First-principles data

Calculations on the (001) facet of Rh<sub>2</sub>V in Pnma (15.3 Å film) with HSE yield a calculated band gap of 0.00 eV.